According to PBEsol, chalcopyrite CdGeAs2 (space group I-42d) (-1.5% biaxial strain in the (110) plane) has a strain component in the direction normal to (110) of 1.189 %.

At the HSE06 level, Pb3Hg2SSe4 (space group R3m, rhombohedral) (remark: doubtful: it includes the strain energy of another functional's geometry) shows an E_form of -0.37 eV atom⁻¹.